First-principles data

Ru2CoNiGe4 [#8] was studied in GGA-PBEsol, where its lowest optical phonon frequency at Γ (imaginary shown as negative) equals 97.18 1/cm.
Within GGA-PBEsol, Ta4Pt5Zn [#123] is found to have a lowest optical phonon frequency at Γ (imaginary shown as negative) of 41.60 1/cm.
Pt2AuSn6 [#162] was studied in SevenNet-l3i5 (machine-learned potential), where its lowest optical phonon frequency at Γ (imaginary shown as negative) equals 39.03 1/cm.
Within GGA-PBEsol, Sc2Cu2Zn3 [#12] is found to have a lowest optical phonon frequency at Γ (imaginary shown as negative) of 87.71 1/cm.